DFT results

HBr on free-standing single-layer h-BN (0.74 intact molecules per nm²) was studied in r2SCAN+rVV10, where its shortest H-bond distance r(H···N), adsorbate Br-H donor equals 2.12 Å and its largest change in Br-H bond length on adsorption equals 0.015 Å. Within ωB97M-V//ωB97X-D3(BJ), the gas-phase fragmentation of precursor ion [Mn(OH)]⁻ to product ion [OH]⁻ by neutral loss of Mn (remark: not checked against measurements) is found to have a fragmentation energy at 0 K of 2.50 eV.